Ag$_3$ClI$_2$ [#44] by PET-MAD-S 1.6 (machine-learned potential) → formation energy -0.47 eV/atom
Ge$_2$BiSe$_3$ [#12] by rev-vdW-DF2 → formation energy -0.13 eV/atom
Fe$_8$Co$_4$PbGe$_3$ [#215] by SevenNet-l3i5 (machine-learned potential) → formation energy -0.05 eV/atom
SnSi$_3$C$_2$Ge$_2$ [#115] by DFT-PBEsol → formation energy 0.08 eV/atom